When NbTl2F4 (Fmmm) is calculated with PBEsol, the electronic DOS in a window of about ±0.4 eV centered on the Fermi energy is 0.676 states/eV per atom.

We ran HSE06 on RhPtGe2 (Pmn21) and found that its electronic DOS in a window of about ±0.4 eV centered on the Fermi energy is 0.145 states/eV per atom.